Ba4As2ICl (P2/m) | r²SCAN with spin–orbit coupling | band gap Eg including spin-orbit coupling (r2SCAN) 1.27 eV
tetragonal Ir8In (I4/mmm) | DFT (r2SCAN) | Vzz at the In nucleus 2.67 ×10²¹ V/m² | EFG asymmetry (In) 0.00 | magnitude of e²qQ/h at the In site 49.9 MHz | In NQR frequency ν_NQR (highest line) 8.32 MHz
monoclinic Ca8NiZn2 (C2/m) | DFT (r2SCAN) | ρ × λ (worst axis) 32.2 ×10⁻¹⁶ Ω m² | current spin polarisation P -4 %
triclinic Au4InSi (P-1) | DFT (r2SCAN) | density of states at the Fermi level with spin-orbit coupling 0.27 per eV per atom
rhombohedral Mg2Pt3O8 (R-3m) | DFT (r2SCAN) | r2SCAN gap without SOC 2.16 eV
La7BiSb2N2 (I4/mmm), 121Sb Mössbauer spectrum | r²SCAN+rVV10 | Sb IS vs. InSb 1.41 mm/s | quadrupolar coupling constant at the Sb nucleus 2.81 mm/s | Vzz at the Sb nucleus -6.41 ×10²¹ V/m² | EFG asymmetry (Sb) 0.00
monoclinic BaBr3 (P21/m) | r²SCAN+rVV10 | volume-normalized absorption cross section of a small nanosphere in water (400–700 nm) 34 μm²/μm³ | volume-normalized absorption cross section of a small nanosphere in water (700–1350 nm) 0.47 μm²/μm³
tetragonal Mg3Rh2Ag (P4/mmm) | DFT (r2SCAN) (remark: metallic, and in good metals electrons carry most of the heat) | ratio of bulk to shear moduli (K/G) 1.92 | longitudinal elastic wave velocity (vl) 5.06 km s⁻¹ | transverse speed of sound 2.81 km s⁻¹ | mean sound velocity vm 3.13 km s⁻¹ | Debye temperature (ΘD) 372 K | lower limit of lattice thermal conductivity 0.95 W/(m K)
orthorhombic CaMg3In7 (Cmcm) | DFT (r2SCAN) | ρ × λ (worst axis) 24.1 ×10⁻¹⁶ Ω m²
KPdSb2 (R3m) | r²SCAN+rVV10 | interband imaginary permittivity ε″ at 3 eV 9.8 | interband imaginary permittivity ε″ at 5 eV 5.6
monoclinic PbP7 (P21/c) | DFT (r2SCAN) | elastic stiffness constant C11 150 GPa | elastic stiffness constant C12 7.8 GPa | elastic stiffness constant C13 10.4 GPa | elastic stiffness constant C22 54.1 GPa | elastic stiffness constant C23 16.1 GPa | elastic stiffness constant C33 55.1 GPa
FrMnCl3 (P63/mmc) | r²SCAN+U+rVV10 | electron effective mass m* 4.40 m₀
monoclinic Ta2Pd3Pt2 (C2/m) | DFT (r2SCAN) | number of 5d electrons per tantalum atom in filled states 3.8 | occupied Ta 5d band center relative to the Fermi level -3.50 eV | number of 4d electrons per palladium atom in filled states 9.2 | occupied Pd 4d band center relative to the Fermi level -3.78 eV | number of 5d electrons per platinum atom in filled states 8.9 | occupied Pt 5d band center relative to the Fermi level -4.13 eV
orthorhombic TiTa4Nb3 (Pmmm) | DFT (r2SCAN) | density of states at the Fermi level with spin-orbit coupling 1.36 per eV per atom | cohesive energy including spin-orbit coupling 6.70 eV/atom
MgCr3(SO4)6 (R3) | r²SCAN+U | electron effective mass m* 14.00 m₀
tetragonal BaMg2ZnIn (I4mm) | DFT (r2SCAN) | interband imaginary permittivity ε″ at 0.5 eV 54 | interband imaginary permittivity ε″ at 0.75 eV 31 | interband imaginary permittivity ε″ at 1 eV 30 | interband imaginary permittivity ε″ at 1.25 eV 23 | interband imaginary permittivity ε″ at 1.5 eV 19 | interband imaginary permittivity ε″ at 2 eV 17